Simulation summary

| crystal | system | theory | remark | result |
|---|---|---|---|---|
| clean (111) surface of copper | Si atom (bonded to 3 H, and to 3 Cu of the surface) of intact adsorbed Si2H6, adsorbate coverage of 1.14 per nm² | PBEsol ΔSCF on r2SCAN+rVV10 geometries | its lab check passed, but had no case like this; partly dissociated, with a bond stretched by over 18%; at best metastable, as a reacted form is lower | Si 2p3/2 core-level binding energy relative to E$_{F}$ (calibrated against one experimental peak) 100.06 eV |
| Ir(acac)(CO) + CH$_{3}$OH → IrH(CH$_{3}$O)(acac)(CO) (oxidative addition, gas phase) | acac: acetylacetonate | transition-state theory with Eckart tunneling on PW6B95-D3(BJ)//ωB97X-D3(BJ) | the same calculation in ωB97M-V missed its lab check on rates; overstated, as the saddle lies below the reactants; may be far slower at low pressure | log₁₀ of the rate coefficient in cm³ molecule⁻¹ s⁻¹ at 100 °C in the high-pressure limit -9.5; log₁₀ of the rate coefficient in cm³ molecule⁻¹ s⁻¹ at 200 °C in the high-pressure limit -10.3; log₁₀ of the rate coefficient in cm³ molecule⁻¹ s⁻¹ at 300 °C in the high-pressure limit -11.0; log₁₀ of the rate coefficient in cm³ molecule⁻¹ s⁻¹ at 400 °C in the high-pressure limit -11.5 |
| bcc Mo(110) / Ti-terminated C49 TiSi2(010) junction | listed bottom to top, 9:5 surface-cell match, strain ≤ 1.5%, close-packed rows parallel | DFT (PBEsol) | the same calculation in r2SCAN missed its lab check; an idealized interface | work of adhesion of TiSi$_{2}$ on Mo 4.22 J/m² |
| gaseous GeCl2(PMe3) | name: dichloro(trimethylphosphine)germanium | ωB97M-V//ωB97X-D3(BJ) | not checked against measurements | first vertical ionization energy 8.37 eV; ionization energy (adiabatic) 7.80 eV; EA_ad 0.60 eV; vertical detachment energy of the anion 2.22 eV |
| am-InGaZnO$_{4}$ | O atom (neighbours In at 2.09 Å (which has 5 O), In at 2.10 Å (5 O), In at 2.14 Å (5 O); 2.63 Å from the defect) at an O vacancy (charge +2; the missing O was bonded to 2 In and 2 Zn; nearest metals Zn at 2.2 Å, In at 2.4 Å, In at 2.4 Å, Ga at 3.0 Å and Zn at 3.5 Å) | r2SCAN with half a core hole | such values missed their lab check; a learned potential made the glass; includes a lasting rearrangement of the glass | O K-edge NEXAFS onset shift referenced to the same atom without the defect -0.37 eV; O K-edge absorption centroid shift relative to the same atom without the defect 0.11 eV |
| tetragonal P42/nmc ZrO$_{2}$ co-doped with Y on 3.12% of cation sites and F on 1.56% of anion sites | zero stress, one Zr$_{31}$YO$_{63}$F special quasirandom structure (SQS) | DFT (LDA) | not checked against measurements | tr(ε$_{∞}$)/3 5.52 |
| polar orthorhombic (Pca21) ZrO2 with Y on 3.12% of the cation sites and Nb on 3.12% of the cation sites | stress-free, one quasi-random Zr30YNbO64 cell, uniform polarization reversal with oxygen crossing the cation planes, through Pbcm | r2SCAN+rVV10 | - | V‡ per cation site 33.12 Å³; computed band gap E$_{g}$ (at the transition state) 3.76 eV |
| Cl substituting for Mo at the coincidence interface of tetragonal MoSi2(110) with N-terminated TiN(111) | one solute atom per 0.71 nm², matched at 4:9 surface cells, rotated by 0.1°, TiN strained by 0.9% and 0.6% | DFT (PBEsol) | the same calculation in r2SCAN missed its lab check; an idealized interface, with no sites tried inside the TiN; the fracture surfaces are metastable | ΔW$_{sep}$ per solute atom (Rice-Wang), solute on the MoSi$_{2}$ fracture surface, negative for embrittlement -5.92 eV |
| aqueous equilibrium [Au(H2O)2]⁺ + SO4²⁻ ⇌ [Au(SO4)(H2O)]⁻ + H2O | ligand, in any protonation state: sulfate | r2SCAN-D4/SMD//B3LYP-D4 with no outer waters | the same calculation in ωB97M-V/SMD missed its lab check; the method's mean absolute error on like measurements is 8.8 log units | log₁₀ K$_{bind}$ (25 °C) 11.1 |
| intermediate of the gas-phase ligand exchange Rh(CH2CHCHCH2)Cp + AlCl3 → Rh(CH2CHCHCH2)Cl + AlCpCl2 | singlet, both breaking and forming bonds present | PW6B95-D3(BJ)//ωB97X-D3(BJ) | not checked against measurements | ΔH(298 K) relative to separated reactants -31.8 kJ mol⁻¹ |
| amorphous indium gallium zinc oxide with an atomic ratio of In:Ga:Zn = 1:3:6 | O atom (neighbours Ga at 1.85 Å (which has 3 O), Ga at 1.86 Å (4 O), Zn at 2.08 Å (4 O); 2.98 Å from the defect) at an O vacancy (charge +1; the missing O was bonded to 2 Ga and 2 Zn; nearest metals Ga at 1.9 Å, Zn at 2.4 Å, Zn at 2.4 Å, Ga at 2.7 Å and Ga at 3.5 Å) | DFT (r2SCAN) | a learned potential made the glass; this form is never the stable one in HSE06 | local s spin magnetization inside the PAW sphere 0.006 electrons; p-orbital spin population in the atom's PAW sphere 0.059 electrons |
| Si–Si scission by F⁻(aq) at SiH(OH)-Si in a Si(100) cluster model (edge site, H-terminated Si10 cage) | associative attack at 1 molar etchant, with 3 more water molecules included explicitly | ωB97M-V/SMD//B3LYP-D4 | this method missed its lab check; no saddle was found, so a constrained structure stands in for it | G$_{rel}$ of the second TS (Si–Si bond rupture, 25 °C, zero at the isolated reactants) 35.0 kJ mol⁻¹ |